Computed values

crystal, space group, system, method, remark, result
BaCuGe3, "I4mm, #107", -, TM, -, volume per atom 20.4 Å3/atom
Cd3Au2Zn, P4/mmm, -, PET-OMAD-S (machine-learned potential), -, wavenumber of the lowest-lying optical phonon at the Brillouin zone centre (negative if imaginary) 47.04 cm^-1
Cs2MgH4, I4/mmm, -, PBEsol, -, formation energy -0.30 eV/atom
O6Ra2SeZn, "Fm-3m, #225", -, r²SCAN, -, wavenumber of the lowest-lying optical phonon at the Brillouin zone centre (negative if imaginary) 59.59 cm^-1
CsCl-type ruthenium monosilicide, -, uniaxial strain ∥ [111]: -3.6%, HSE06, -, wavenumber of the lowest-lying optical phonon at the Brillouin zone centre (negative if imaginary) 186.5 cm^-1
TiNi2Pb, Fm-3m, -, r²SCAN, -, computed E_gap 0.00 eV
CaF6Ge, "Fm-3m, #225", -, DD-r2SCANH, -, computed lowest direct bandgap 13.50 eV
ReS2Te2Zr, "P3m1, #156", -, r2SCAN+rVV10, -, volume per atom 23.9 Å3/atom
LiO8, "Cm, #8", [010]–[100] shear strain: +1.5%, AM05, -, electronic DOS in a window of about ±0.2 eV centered on the Fermi energy 0.291 states/eV per atom
AsHfLa, "P4/nmm, #129", -, MS-PBEl, -, formation energy -0.95 eV/atom
ordered In0.5Al0.5P0.5As0.5, "Pmm2, #25", uniaxial strain ∥ [001]: -1.5%, PBEsol, -, wavenumber of the lowest-lying optical phonon at the Brillouin zone centre (negative if imaginary) 45.45 cm^-1
ordered PtSe1.5Te0.5, "P3m1, #156", P = 1 GPa, r2SCAN+D3(BJ), -, electronic DOS in a window of about ±0.2 eV centered on the Fermi energy 0.267 states/eV per atom
RhTa5, "P4/mmm, #123", "(001) biaxial strain, ε = -1%", r²SCAN, -, lattice parameter a 3.225 Å; unit-cell parameter c 9.873 Å; calculated density 16.29 g/cm3; mean nearest-neighbour (NN) spacing 2.803 Å; shortest center-to-vertex distance in the Ta coordination polyhedron 2.776 Å; longest Ta bond length in the first coordination shell 3.368 Å
AgHI2, "I4/mcm, #140", -, SevenNet-0 (machine-learned potential), without LO-TO splitting, top zone-centre optical mode 423 cm^-1
Cu3YZn2, "Cmmm, #65", -, r²SCAN, -, formation energy -0.30 eV/atom
Au3Ga3S3SeTe2, "P31m, #157", -, rVV10, -, elastic stiffness constant C33 38.64 GPa; elastic stiffness constant C44 9.59 GPa; Poisson's ratio from the Hill-averaged bulk and shear moduli 0.312
ordered Mg0.25Cd0.5Hg0.25S, "I-42m, #121", "(001) biaxial strain, ε = +0.5%", r²SCAN, -, volume per atom 24.9 Å3/atom
AsAuSr2, "Fm-3m, #225", -, PBEsol, -, volume per atom 26.6 Å3/atom
Cu3Rh2, "I4/mmm, #139", P = 16 GPa, PBEsol, -, wavenumber of the lowest-lying optical phonon at the Brillouin zone centre (negative if imaginary) 113.3 cm^-1
barium trisulfide, "Aea2, #41", -, PBEsol, doubtful, average high-frequency dielectric constant 5.416; zero-frequency electronic refractive index (directional average) 2.327
iodine trifluoride, "Cmc21, #36", P = 1 GPa, rVV10, -, longest F bond length in the first coordination shell 2.523 Å; volume change -5.210 %
PtCuNi2, P4/mmm, -, r²SCAN, -, "electronic DOS in a window of about ±0.4 eV centered on the Fermi energy 1.019 states/eV per atom; spin polarization near the Fermi level -53.35 %; highest Γ-point phonon frequency of the simulation cell 273.1 cm^-1; highest spin moment of any atom 0.739 Bohr magnetons; E_mix (ref. PtNi3 and PtCu3, both Pm-3m) 44.65 meV atom⁻¹"
CaNi4O8, "R-3m, #166", uniaxial strain ∥ [0001]: -0.5%, LDA, -, electronic DOS in a window of about ±0.4 eV centered on the Fermi energy 0.542 states/eV per atom; spin polarization near the Fermi level 25.43 %; highest spin moment of any atom 1.245 Bohr magnetons
barium hexafluorozirconate, "Cmme, #67", "(001) biaxial strain, ε = +3%", GW (G0W0@HSE06), -, computed lowest direct bandgap 10.97 eV
CoLa3Sn, "Pm-3m, #221", +1.6% biaxial (111) strain at constant perpendicular cell length, HISS+SOC, -, electronic DOS in a window of about ±0.2 eV centered on the Fermi energy 0.584 states/eV per atom; E_strain 5.797 meV atom⁻¹; avg. in-plane stress (+ = tension) 1.940 GPa
LiBiTe2, R-3m, -, TASK, -, harmonic mean of the directional hole effective masses 1.079 m0
SrPbF6, R-3, +2.25% shear strain between [1-100] and [11-20], r²SCAN, -, mean nearest-neighbour (NN) spacing 2.113 Å; shortest center-to-vertex distance in the Pb coordination polyhedron 2.069 Å; longest Pb bond length in the first coordination shell 2.072 Å
LaMnO6Sb, "P312, #149", "(10-10) biaxial strain, ε = -1%", LDA, -, highest spin moment of any atom 2.859 Bohr magnetons
Al2B2GaP5, "R3m, #160", at the lattice parameters of GaAl2B2As5, r²SCAN, -, wavenumber of the lowest-lying optical phonon at the Brillouin zone centre (negative if imaginary) 78.53 cm^-1
CrZr5, "P4/mmm, #123", -, r2SCAN+rVV10, -, computed E_gap 0.00 eV
LiIn3P2Se2, P-4m2, -, MACE-MPA-0 (machine-learned potential), -, formation energy -0.55 eV/atom
AgAl6CuW4, "C2/m, #12", -, MACE-MPA-0 (machine-learned potential), -, bulk modulus K 184 GPa